DD-PBE0 on HSE06 geometries run on α-aluminium oxide [R-3c, no. 167], gallium atom occupying an aluminum lattice site next to a zinc atom occupying an aluminum lattice site, charge 0, spin 1/2, about C1 symmetry, nucleus: Al with 6 O at 1.85 to 1.96 Å, 1.92 Å from the atom with the most spin (remark: HSE06, which gave the structure, may spread the hole too far; the isotropic part lacks core polarization) finished: isotropic ²⁷Al HFCC = -15.7 MHz, b(²⁷Al) = (A_∥ − A_iso)/2 = 0.95 MHz
PBEsol on HSE06 geometries run on wurtzite aluminium nitride [P63mc, no. 186], gold atom occupying an aluminum lattice site, charge +1, spin 3/2, about C3v symmetry, nucleus: Al with 4 N at 1.87 to 1.89 Å, 3.17 Å from the atom with the most spin, mean of 6 alike (remark: the isotropic part lacks core polarization) finished: isotropic ²⁷Al HFCC = -1.55 MHz, b(²⁷Al) = (A_∥ − A_iso)/2 = 0.56 MHz